Calculated properties

Se on the Te site (SeTe) (site 1 of 3) in WMoSTe3 [P3m1] (1 in 12) was studied in PBE0@PBE, where its theoretical widest band gap in the vicinity of the Fermi level equals 1.541 eV and its theoretical occupied-unoccupied gap equals 1.541 eV.

Within rev-vdW-DF2, AuZn [P63/mmc] is found to have a theoretical band gap of 0.00 eV. When AuZn (CsCl type, Pm-3m) is measured, the band gap is 0 eV (a metal, no gap).

SiGe7 [P-43m] was studied in PET-OMAD-S (machine-learned potential), where its Voigt–Reuss–Hill shear modulus equals 40.80 GPa, its polycrystalline Young's modulus (Hill) equals 101.8 GPa, its enthalpy of mixing ΔH_mix with respect to pure Fd-3m silicon and Fd-3m germanium equals 5.315 meV per atom, its Poisson's ratio (Voigt–Reuss–Hill average) equals 0.247, its empirical Vickers hardness estimate equals 6.160 GPa and its polycrystalline longitudinal elastic wave velocity v_l equals 4.942 km s⁻¹.

HfTiH2 [Pm] was studied in DFT-PBE, where its mean atomic volume equals 11.3 Å^3/atom.

Within rev-vdW-DF2, a nanosheet of SnBiSbTe4 [R3m] (2 layers) (remark: doubtful) is found to have an E_vac − E_CBM of 4.59 eV.

Within PET-MAD-S 1.6 (machine-learned potential), TaB [Cmcm] is found to have a formation enthalpy of -0.89 eV/atom.

Within HSE06@PBE, a (11-20) slab of YAlO3 [R-3c] (8.0 Å film) is found to have a VBM depth below vacuum of 7.65 eV.

Within DFT-PBEsol, a neutral vacancy on the O sublattice (VO) (6-fold site) in tetragonal SrTiO3 (40-atom cell) is found to have an average outward displacement of the defect's nearest neighbors of 0.140 Å and a largest host-atom relaxation distance of 0.160 Å.